Simulation summary

At the r2SCAN level, CaYSeS (P4mm) (2 + 2 superlattice) shows a density of 4.287 g/cm³, a mean distance to the nearest neighbour of 2.790 Å, a lattice constant a of 4.038 Å, a lattice constant c of 11.40 Å, a mean distance from Se to its 6 nearest neighbours of 2.881 Å and a mean distance from S to its 6 nearest neighbours of 2.828 Å.
At the HSE06 level, trigonal CaZnBiH (P3m1) shows a density of 6.249 g/cm³, a mean distance to the nearest neighbour of 2.164 Å, a lattice constant a of 4.441 Å, a lattice constant c of 4.909 Å and a mean distance from Ca to its 3 nearest neighbours of 2.571 Å.
At the HSE06 level, tetragonal SrCaF₄ (P4/nmm) (periodic 2/2 multilayer) shows a density of 3.765 g/cm³, a mean distance to the nearest neighbour of 2.431 Å, a lattice constant a of 3.982 Å, a lattice constant c of 11.33 Å, a mean distance from Ca to its 8 nearest neighbours of 2.405 Å and a mean distance from Sr to its 8 nearest neighbours of 2.483 Å.
According to r2SCAN, TiO2 (I41/amd) has a density of 1.816 g/cm³, a mean distance to the nearest neighbour of 1.810 Å, a lattice constant a of 5.913 Å, a lattice constant c of 8.355 Å and a mean distance from Ti to its 4 nearest neighbours of 1.810 Å. When it is measured, a = 5.36, c = 9.53 Å (anatase, nonstandard C-centred cell, Z = 8, X-ray diffraction). When TiO2 (rutile, P42/mnm) is measured, the density is 4260 kg/m³ (298 K).
At the r2SCAN level, WPd2Cd (R-3m) shows a density of 13.17 g/cm³, a mean distance to the nearest neighbour of 2.771 Å, a lattice constant a of 2.847 Å and a mean distance from Cd to its 12 nearest neighbours of 2.868 Å.
At the PBEsol level, rhombohedral CsScO₂ (R3̄m) shows a density of 5.517 g/cm³, a mean distance to the nearest neighbour of 2.379 Å, a lattice constant a of 3.312 Å, a lattice constant c of 19.94 Å and a mean distance from Sc to its 6 nearest neighbours of 2.180 Å.
According to r2SCAN, trigonal MgCdTe₂ (P3̄m1) (periodic 3/3 multilayer) has a density of 5.931 g/cm³, a mean distance to the nearest neighbour of 3.009 Å, a lattice constant a of 4.262 Å, a lattice constant c of 20.93 Å, a mean distance from Mg to its 6 nearest neighbours of 2.991 Å and a mean distance from Cd to its 6 nearest neighbours of 3.041 Å.
At the r2SCAN level, CoVSe3 (P21/m) shows a density of 6.560 g/cm³, a mean distance to the nearest neighbour of 2.384 Å, a lattice constant a of 6.339 Å, a lattice constant b of 3.455 Å, a lattice constant c of 8.343 Å and a β of the conventional cell of 106.0 °.